Calculated properties

Compound & Space group & System & Method & no. of unpaired electrons for defect charge +3 & no. of unpaired electrons for defect charge +2 & no. of unpaired electrons for defect charge +1 & no. of unpaired electrons for defect charge 0 \\
\hline
Na2LuMoO4(PO4) & Ibca & Mo on Lu's site & r²SCAN with HSE06 band edges & 0.00 & 1 & 2 & 3 \\